Q: What does r²SCAN give for rhombohedral ZrTiNb$_{2}$N$_{4}$ [R3m, rhombohedral] (-2% biaxial strain in the (0001) plane)?
A: The density of states within about 0.2 eV of the Fermi level is 0.421 states/eV per atom and the mean in-plane stress, positive in tension is -9.155 GPa.